{"formula": "α-quartz SiO2", "case": "(N_O–Mg_Si) defect complex, charge +2, spin 1/2, about C1 symmetry, nucleus: O with 1 N at 1.47 Å, 1 Si at 1.70 Å and 1 Mg at 2.00 Å, 1.47 Å from the atom with the most spin", "xc": "r2SCAN on HSE06 geometries", "remark": "in a test radical the isotropic part was over 25% off the all-electron value", "isotropic ¹⁷O hyperfine coupling a [MHz]": -14.7, "axial ¹⁷O hyperfine coupling b (A∥ = a + 2b) [MHz]": -11.3}
{"formula": "monoclinic HfO2", "sg": "P21/c", "case": "Ti on Hf's site, charge +1, spin 1/2, about C1 symmetry, nucleus: O with 1 Ti at 1.88 Å and 2 Hf at 2.16 to 2.21 Å, 2.6 Å from the atom with the most spin", "xc": "PBEsol on HSE06 geometries", "isotropic ¹⁷O hyperfine coupling a [MHz]": -7.49, "axial ¹⁷O hyperfine coupling b (A∥ = a + 2b) [MHz]": -16.1, "quadrupole coupling eQVzz/h of ¹⁷O [MHz]": -1.65, "net spin on the atom (in its Voronoi cell) [electrons]": 0.105}